{"formula": "HgAg2Se4", "sg": "I4_1/a, No. 88", "xc": "HSE06", "mean electron effective mass [m_e]": 0.32}
{"formula": "GaBrI2", "sg": "P-1, No. 2", "xc": "MS-PBEl", "mean electron effective mass [m_e]": 1.37}
{"formula": "ordered BeZn2Se2S0.5Te0.5", "sg": "P1, No. 1", "xc": "LDA", "mean electron effective mass [m_e]": 0.16}
{"formula": "Zn2BaP2", "sg": "P-3m1, No. 164", "case": "on the lattice of SrZn2P2", "xc": "rev-vdW-DF2", "remark": "doubtful", "mean electron effective mass [m_e]": 0.14}
{"formula": "SrSiTeO6", "sg": "P-6c2, No. 188", "xc": "mBEEF", "mean electron effective mass [m_e]": 0.59}
{"formula": "Li2SOH2", "sg": "Pmn2_1, No. 31", "xc": "PBEsol", "mean electron effective mass [m_e]": 0.61}
{"formula": "TlGeSbCl6", "sg": "P312, No. 149", "xc": "PBEsol", "mean electron effective mass [m_e]": 0.52}
{"formula": "SrCa3Mg2Se6", "sg": "C2", "xc": "PBEsol", "remark": "doubtful", "mean electron effective mass [m_e]": 0.39}
{"formula": "GaAuHf", "sg": "F-43m, No. 216", "xc": "PBEsol", "mean electron effective mass [m_e]": 0.36}
{"formula": "LiLaOSe", "sg": "P4/nmm, No. 129", "xc": "vdW-DF-C09", "mean electron effective mass [m_e]": 0.50}
{"formula": "ZnRb2O2", "sg": "I4/mmm, No. 139", "xc": "LDA", "mean electron effective mass [m_e]": 0.53}
{"formula": "Sn6S3Te2Se", "sg": "Cm, No. 8", "xc": "BLYP", "remark": "doubtful: it relaxed to a cell whose proportions differ from the given one's by over 8%", "mean electron effective mass [m_e]": 0.24}